Computed values

crystal  space group  system  theory  result
CoNi₃Si₈  Pm3̄m  Mn_Ni, 1 out of 6  DFT (PBEsol)  substitution energy 0.33 eV
ordered ZnSn₀.₂₅Si₀.₂₅Ge₀.₅N₂  P1  -  PET-OMat-S (machine-learned potential)  K_0 156 GPa